Simulation summary

compound & symmetry & system & theory & remark & N 1s core-level binding energy shift from the defect-free crystal [eV] \\
\hline
wurtzite AlN & - & ($\mathrm{H_{i}}$ + $\mathrm{H_{i}}$) complex, charge 0, atom: N with 4 Al at 1.87 to 1.92 Å, 2.1 Å from the defect & HSE06 ΔSCF on r2SCAN geometries & such values missed their lab check & -0.11 \\
wurtzite GaN & P63mc & As on N's site next to As on N's site, charge +2, atom: N with 4 Ga at 1.91 to 1.98 Å, 3.5 Å from the defect & PBEsol ΔSCF on r2SCAN geometries & such values missed their lab check & 0.79 \\